According to DFT-PBEsol, Ti3MoZn2 (space group Cmmm) has a ΔE$_f$ of -0.22 eV/atom.
At the PBEsol+D3 level, a Si atom occupying a Bi lattice site in rock-salt BiLu (space group Fm-3m, cubic) (25% Si) shows a density of states within about 0.4 eV of the Fermi energy of 0.357 states/eV per atom.